Simulation summary

| formula | system | method | remark | permeation energy barrier ΔE_perm (top of the easiest pathway through the glass, with the free gas as zero) [eV] | ETS − E_min for diffusion (TS: highest point of the easiest path through the glass, min: lowest-energy site) [eV] |
|---|---|---|---|---|---|
| densified amorphous SiO2 | one NO molecule, at one cell's bottleneck, in a ring of 8 Si and 8 O atoms, centred 2.05 Å from the nearest atom of the undisturbed glass, closest contact O to O 2.46 Å | PBE0-D3(BJ) on r2SCAN+rVV10 geometries | not checked against measurements; the glass is a bond-switching model; the search can miss sites where the gas takes an electron or reacts | 1.79 | 1.81 |